Simulation summary

Na2SnGeCl6 (R3) (on the lattice of Na2SnGeBr6) was studied in HISS (remark: doubtful: a control may not isolate what it is meant to, or may not be quite as described), where its minimum optical phonon frequency ω_min at the Γ point (imaginary modes negative) equals 19.46 cm-1.

strontium metavanadate (SrV2O6) (C2/m) was studied in DFT (r2SCAN), where its minimum optical phonon frequency ω_min at the Γ point (imaginary modes negative) equals 86.65 cm-1, its mean electronic dielectric constant ε∞ equals 4.557 and its static refractive index n(0) averaged over directions equals 2.135.

Within MACE-MPA-0 (machine-learned potential), Ba2LaSbO6 (Fm-3m) is found to have a minimum optical phonon frequency ω_min at the Γ point (imaginary modes negative) of -104.6 cm-1.

In2Al2P3Sb (Amm2) was studied in DFT (PBEsol), where its minimum optical phonon frequency ω_min at the Γ point (imaginary modes negative) equals 49.44 cm-1, its direction-averaged lattice contribution to the thermal conductivity at 300 K equals 16.54 W m-1 K-1 and its isotopically pure lattice thermal conductivity κ_pure at 300 K, averaged over x, y and z equals 16.64 W m-1 K-1.